{"formula": "Ta3Au", "sg": "P4/mmm", "case": "neutral Au vacancy, 32-atom cell", "xc": "OFR2", "density of states within about 0.4 eV of the Fermi energy [states/eV per atom]": 0.892}
{"formula": "PdAu4Al", "sg": "No. 38", "xc": "DFT (r2SCAN)", "density of states within about 0.4 eV of the Fermi energy [states/eV per atom]": 0.318}
{"formula": "Sc4IrNi2Zn", "sg": "No. 166", "case": "Zn(Ir)⁰, periodic cell with 32 atoms", "xc": "hybrid DFT (HSE06)", "density of states within about 0.4 eV of the Fermi energy [states/eV per atom]": 0.457}
{"formula": "TaSn2PtSe8", "sg": "No. 156", "case": "Ga(Sn) (site 2 of 2), x_Ga = 25%", "xc": "rev-vdW-DF2", "density of states within about 0.4 eV of the Fermi energy [states/eV per atom]": 0.367}
{"formula": "Ca2RuPt3Si4", "sg": "P-4m2", "case": "neutral Ca-on-Si antisite (site 2 of 3), 40-atom cell", "xc": "rMS-RPBEl", "density of states within about 0.4 eV of the Fermi energy [states/eV per atom]": 0.363}
{"formula": "PdSn4", "sg": "No. 12", "xc": "DFT-LDA", "density of states within about 0.4 eV of the Fermi energy [states/eV per atom]": 0.448}
{"formula": "HfPt4Se9Te", "sg": "P3m1", "case": "neutral Pt vacancy (site 4 of 4), 45-atom cell", "xc": "DFT (r2SCAN)", "density of states within about 0.4 eV of the Fermi energy [states/eV per atom]": 0.295}
{"formula": "Y3PtAl3Si2", "sg": "No. 189", "case": "Y(i)⁰, periodic cell with 27 atoms", "xc": "DFT (PBEsol)", "density of states within about 0.4 eV of the Fermi energy [states/eV per atom]": 0.419}
{"formula": "Ni3Au4", "sg": "I4/mmm", "xc": "r²SCAN+rVV10", "density of states within about 0.4 eV of the Fermi energy [states/eV per atom]": 0.856, "spin polarization near the Fermi level [%]": -2.89, "maximum local spin moment [μB]": 0.749}
{"formula": "La2MnCo3As4", "sg": "No. 115", "xc": "DFT (PBEsol)", "remark": "not the ground state", "density of states within about 0.4 eV of the Fermi energy [states/eV per atom]": 0.689, "spin polarization near the Fermi level [%]": 0.40, "maximum local spin moment [μB]": 2.923}
{"formula": "Nb2WSe2Te4", "sg": "No. 156", "case": "Va(Nb)⁰ (site 2 of 2), periodic cell with 36 atoms", "xc": "hybrid DFT (HSE06)", "density of states within about 0.4 eV of the Fermi energy [states/eV per atom]": 0.342}
{"formula": "YNi4Si", "sg": "No. 65", "xc": "DFT (PBEsol)", "density of states within about 0.4 eV of the Fermi energy [states/eV per atom]": 0.627}
{"formula": "Sc4Ir3", "sg": "No. 166", "case": "Nb(Sc) (7-fold site), 1-in-16 replacement", "xc": "r²SCAN+SOC", "density of states within about 0.4 eV of the Fermi energy [states/eV per atom]": 0.479}
{"formula": "Zr4NbC5", "sg": "No. 166", "case": "Va(C)⁰ (site 2 of 3), periodic cell with 30 atoms", "xc": "optB88-vdW", "density of states within about 0.4 eV of the Fermi energy [states/eV per atom]": 0.255}
{"formula": "Sn3Sb2As", "sg": "No. 139", "xc": "DFT-LDA", "density of states within about 0.4 eV of the Fermi energy [states/eV per atom]": 0.472}
{"formula": "α-tin(II) oxide", "sg": "No. 129", "case": "Tl(Sn), x_Tl = 25%", "xc": "DFT-LDA", "density of states within about 0.4 eV of the Fermi energy [states/eV per atom]": 0.166}
{"formula": "Ba3Ta4O12", "sg": "No. 229", "case": "Nb(Ta), 1-in-8 replacement", "xc": "DFT (r2SCAN)", "density of states within about 0.4 eV of the Fermi energy [states/eV per atom]": 0.178}
{"formula": "LaHfAu2Ga2", "sg": "No. 38", "case": "Hf(Ga)⁰, periodic cell with 24 atoms", "xc": "DFT (PBEsol)", "density of states within about 0.4 eV of the Fermi energy [states/eV per atom]": 0.640}
{"formula": "IrNi3B2", "sg": "No. 12", "xc": "r²SCAN+rVV10", "density of states within about 0.4 eV of the Fermi energy [states/eV per atom]": 0.542}
{"formula": "NbAu2", "sg": "No. 191", "case": "In(Nb), 1-in-9 replacement", "xc": "HISS", "density of states within about 0.4 eV of the Fermi energy [states/eV per atom]": 0.322}
{"formula": "Nb6VPt", "sg": "No. 139", "xc": "GAM", "density of states within about 0.4 eV of the Fermi energy [states/eV per atom]": 0.984}
{"formula": "MnFeCu4Ga6", "sg": "I4/mmm", "xc": "DFT (PBEsol)", "density of states within about 0.4 eV of the Fermi energy [states/eV per atom]": 0.494, "spin polarization near the Fermi level [%]": -23.29, "maximum local spin moment [μB]": 0.589}
{"formula": "LaAuGa2", "sg": "No. 63", "xc": "DFT (PBEsol)", "density of states within about 0.4 eV of the Fermi energy [states/eV per atom]": 0.351, "Hill shear modulus [GPa]": 46.33, "Young's modulus (Voigt–Reuss–Hill average) [GPa]": 118.8, "ν (Hill average)": 0.283, "polycrystalline longitudinal elastic wave velocity v_l [km s⁻¹]": 3.967, "polycrystalline shear wave velocity [km s⁻¹]": 2.183}
{"formula": "double perovskite Sr2CoOsO6", "sg": "No. 87", "xc": "DFT (r2SCAN)", "density of states within about 0.4 eV of the Fermi energy [states/eV per atom]": 0.546, "spin polarization near the Fermi level [%]": 23.21, "maximum local spin moment [μB]": 2.788}
{"formula": "Ta2Nb2W7Mo", "sg": "No. 156", "case": "Hf(Nb) (14-fold site), 1-in-6 replacement", "xc": "r²SCAN+SOC", "density of states within about 0.4 eV of the Fermi energy [states/eV per atom]": 0.499}
{"formula": "Pd3B", "sg": "Pnma", "xc": "DFT-LDA", "density of states within about 0.4 eV of the Fermi energy [states/eV per atom]": 0.398}
{"formula": "Zr2Co3Si5", "sg": "C2/c", "case": "Ge substituting for Si (site 1 of 3), 1 in 20", "xc": "DFT (r2SCAN)", "density of states within about 0.4 eV of the Fermi energy [states/eV per atom]": 0.295, "spin polarization near the Fermi level [%]": 0.68, "net μ_spin per cell [μB]": 1.487, "maximum local spin moment [μB]": 0.486}
{"formula": "HfZr3SeTe7", "sg": "Pm", "case": "Bi substituting for Te (site 5 of 7), 1 in 14", "xc": "N12", "density of states within about 0.4 eV of the Fermi energy [states/eV per atom]": 0.364}
{"formula": "Cu2GeS3 (copper germanium sulphide)", "sg": "No. 44", "case": "Si(Cu), x_Si = 10%", "xc": "DFT-LDA", "density of states within about 0.4 eV of the Fermi energy [states/eV per atom]": 0.129}
{"formula": "Ti2Pd9Ge", "sg": "No. 123", "case": "Va(Ge)⁰, periodic cell with 48 atoms", "xc": "BEEF-vdW", "density of states within about 0.4 eV of the Fermi energy [states/eV per atom]": 0.456}
{"formula": "ScNbPd14", "sg": "No. 123", "xc": "SCAN+rVV10", "density of states within about 0.4 eV of the Fermi energy [states/eV per atom]": 0.946}
{"formula": "HfZr2Ti3N6", "sg": "P2/m", "xc": "vdW-DF2", "density of states within about 0.4 eV of the Fermi energy [states/eV per atom]": 0.452}